Q: What does DFT (PBEsol) give for ScAlN2 (Pna21)?
A: The volume per atom is 11.9 A^3/atom.

Q: What does DFT (PBE) give for orthorhombic CuAlH$_{4}$ (Cmmm, orthorhombic)?
A: The density of states N(E) averaged over approximately E$_{F}$ ± 0.2 eV is 0.019 states/eV per atom.

When Ta (Im-3m) is measured, the band gap is 0 eV (a metal, no gap).
Q: What does DFT (PBEsol) give for cubic Ta (Im-3m, cubic)?
A: The computed energy band gap is 0.00 eV.

Q: What does DFT (PBEsol) give for orthorhombic In$_{3}$GaSb$_{2}$P$_{2}$ (Cmm2, orthorhombic)?
A: The bulk modulus K is 55 GPa.

Task: estimate the DFT (PBE) result for lead-site bismuth (site 2 of 2) in tetragonal Pb$_{2}$ZrTiO$_{6}$ (P4mm, tetragonal) (1 in every 8 substituted) (remark: doubtful).
Answer: computed largest energy gap near the Fermi level 1.982 eV

Measurements on GeNi2O4 (Fd-3m) find an ordered moment of 2.2 μB (spinel, for Ni, neutron diffraction).
Task: estimate the DFT (PBE) result for cubic GeNi$_{2}$O$_{4}$ (Fd-3m, cubic).
Answer: largest local magnetic moment (spin contribution) 1.564 Bohr magnetons

Task: estimate the PBE+D3(BJ) result for the (100) surface of In2GaP3 (Imm2) (8.0 Å film).
Answer: electron affinity 3.79 eV

Task: estimate the DFT (PBEsol) result for tetragonal PtHg$_{2}$ (P4/mmm, tetragonal) (remark: doubtful).
Answer: density of states N(E) averaged over approximately E$_{F}$ ± 0.4 eV 0.288 states/eV per atom

Q: What does DFT (PBEsol) give for the (100) facet of VO$_{2}$(R) (4.5 Å slab)?
A: The density of states N(E) averaged over approximately E$_{F}$ ± 0.2 eV is 0.382 states/eV per atom and the near-E$_{F}$ spin polarization is 99.34 %.

Task: estimate the DFT (PBE) result for trigonal Ge$_{3}$Si (11-20) (P3m1, trigonal) (slab thickness 6.0 Å, H-passivated).
Answer: computed energy band gap 1.91 eV

Q: What does GLLB-SC give for SnSiC2 (R3m)?
A: The harmonic mean of the directional hole effective masses is 0.406 m₀.

Task: estimate the DFT (PBE) result for triclinic In$_{4}$AlGaP$_{2}$As$_{4}$ (P1, triclinic) (remark: doubtful: it includes the strain energy of another functional's geometry).
Answer: E$_{f}$ -0.29 eV atom⁻¹